compound	symmetry	system	theory	result
ordered W$_{0.75}$Mo$_{0.25}$C	Amm2	+2.25% uniaxial strain along [100], other dimensions held	PBE	average nearest-neighbor distance ⟨d$_{NN}$⟩ 2.209 Å; d$_{min}$(W–first shell) 2.204 Å; longest W bond length in the first coordination shell 2.226 Å
VSn$_2$Se$_6$	P$\bar{3}$m1	+2.25% shear strain between [11-20] and [0001]	PBE+D3(BJ)	average nearest-neighbor distance ⟨d$_{NN}$⟩ 2.649 Å; d$_{min}$(Sn–first shell) 2.696 Å; longest Sn bond length in the first coordination shell 2.710 Å
ordered Sn$_{0.5}$Si$_{0.5}$O$_2$	Cc	+5.4% shear strain between [010] and [001]	PBE	average nearest-neighbor distance ⟨d$_{NN}$⟩ 1.685 Å; d$_{min}$(Si–first shell) 1.618 Å; longest Si bond length in the first coordination shell 1.650 Å
Ti2MoNbRu4	Pmmm	-3.6% biaxial strain in the (100) plane, other dimensions held	PBE	average nearest-neighbor distance ⟨d$_{NN}$⟩ 2.596 Å; d$_{min}$(Nb–first shell) 2.694 Å; longest Nb bond length in the first coordination shell 3.135 Å
TaTiRu$_2$Co$_2$	Imm2	-4.5% biaxial strain in the (010) plane, other dimensions held	r²SCAN	average nearest-neighbor distance ⟨d$_{NN}$⟩ 2.437 Å; d$_{min}$(Ru–first shell) 2.350 Å; longest Ru bond length in the first coordination shell 2.824 Å
ordered Cd$_{0.5}$Zn$_{0.5}$F$_2$	I4$_1$/a	on the lattice of CaZnF4	PBE	average nearest-neighbor distance ⟨d$_{NN}$⟩ 2.029 Å; mean bond length between the Cd site and its 8 nearest neighbours 2.387 Å
GdAgGe	P$\bar{6}$2m	+1.6% biaxial strain in the (0001) plane, other dimensions held	PBEsol	average nearest-neighbor distance ⟨d$_{NN}$⟩ 2.832 Å; d$_{min}$(Ag–first shell) 2.748 Å; longest Ag bond length in the first coordination shell 3.352 Å
Ba$_2$SrTi$_3$O$_9$	Amm2	+1.6% biaxial strain in the (001) plane, other dimensions held	PBEsol	average nearest-neighbor distance ⟨d$_{NN}$⟩ 2.068 Å; d$_{min}$(Ti–first shell) 1.863 Å; longest Ti bond length in the first coordination shell 2.163 Å
BaAlSiH	P3m1	+3% biaxial strain in the (10-10) plane, other dimensions held	PBEsol	average nearest-neighbor distance ⟨d$_{NN}$⟩ 2.160 Å; d$_{min}$(H–first shell) 1.760 Å; longest H bond length in the first coordination shell 1.760 Å
defect chalcopyrite cadmium gallium telluride	-	+2% biaxial strain in the (100) plane, other dimensions held	PBEsol	average nearest-neighbor distance ⟨d$_{NN}$⟩ 2.677 Å; d$_{min}$(Cd–first shell) 2.835 Å; longest Cd bond length in the first coordination shell 2.835 Å
CrP	P63/mmc	on the lattice of CrAs	PBE	average nearest-neighbor distance ⟨d$_{NN}$⟩ 2.533 Å; mean bond length between the P site and its 6 nearest neighbours 2.533 Å
TiNi$_3$GeSi$_3$	Pm	+4.5% biaxial strain in the (001) plane, other dimensions held	PBE	average nearest-neighbor distance ⟨d$_{NN}$⟩ 2.417 Å; d$_{min}$(Ge–first shell) 2.429 Å; longest Ge bond length in the first coordination shell 2.918 Å
Pb3Zr2TiO9	Pm	+1.6% biaxial strain in the (010) plane, other dimensions held	r²SCAN	average nearest-neighbor distance ⟨d$_{NN}$⟩ 2.056 Å; d$_{min}$(Zr–first shell) 1.993 Å; longest Zr bond length in the first coordination shell 2.333 Å
TaNb$_5$N$_6$	Pmm2	+2% uniaxial strain along [100], other dimensions held	PBE	average nearest-neighbor distance ⟨d$_{NN}$⟩ 2.234 Å; d$_{min}$(Ta–first shell) 2.225 Å; longest Ta bond length in the first coordination shell 2.246 Å
FeCoNi	P2/m	+1.6% uniaxial strain along [001], other dimensions held	PBE	average nearest-neighbor distance ⟨d$_{NN}$⟩ 2.503 Å; d$_{min}$(Fe–first shell) 2.502 Å; longest Fe bond length in the first coordination shell 2.608 Å
silver bismuth tetraiodide	Imma	+1.5% shear strain between [100] and [001]	r²SCAN	average nearest-neighbor distance ⟨d$_{NN}$⟩ 3.058 Å; d$_{min}$(I–first shell) 3.007 Å; longest I bond length in the first coordination shell 3.279 Å
Ga$_2$ScN$_3$	P3m1	on the lattice of Ga2AlN3	PBEsol	average nearest-neighbor distance ⟨d$_{NN}$⟩ 1.901 Å; mean bond length between the Sc site and its 4 nearest neighbours 1.987 Å
CrMn$_3$Ge$_4$	R3	-3.6% uniaxial strain along [0001], other dimensions held	PBE	average nearest-neighbor distance ⟨d$_{NN}$⟩ 2.398 Å; d$_{min}$(Cr–first shell) 2.372 Å; longest Cr bond length in the first coordination shell 2.880 Å
LiCo6B4	P-6m2	on the lattice of LiCo6P4	PBE	average nearest-neighbor distance ⟨d$_{NN}$⟩ 2.205 Å; mean distance between the B site and its first-shell neighbors 2.153 Å
ordered GaP$_{0.5}$As$_{0.5}$	P3m1	+4.5% shear strain between [11-20] and [1-100]	PBEsol	average nearest-neighbor distance ⟨d$_{NN}$⟩ 2.375 Å; d$_{min}$(Ga–first shell) 2.365 Å; longest Ga bond length in the first coordination shell 2.454 Å
tungsten triselenide	P4/ncc	-1.5% biaxial strain in the (001) plane, other dimensions held	r2SCAN+D3(BJ)	average nearest-neighbor distance ⟨d$_{NN}$⟩ 2.335 Å; d$_{min}$(W–first shell) 2.237 Å; longest W bond length in the first coordination shell 2.433 Å
In$_3$Ga$_2$AsSb$_4$	R3m	-2.4% biaxial strain in the (0001) plane, other dimensions held	PBEsol	average nearest-neighbor distance ⟨d$_{NN}$⟩ 2.647 Å; d$_{min}$(Ga–first shell) 2.584 Å; longest Ga bond length in the first coordination shell 2.641 Å
Li2MgPb	Fm-3m	on the lattice of Li2CdPb	PBEsol	average nearest-neighbor distance ⟨d$_{NN}$⟩ 2.917 Å; mean bond length between the Mg site and its 8 nearest neighbours 2.917 Å
CdFeO$_2$	P4/mmm	on the lattice of CaFeO2	PBEsol	average nearest-neighbor distance ⟨d$_{NN}$⟩ 2.035 Å; mean bond length between the Cd site and its 8 nearest neighbours 2.466 Å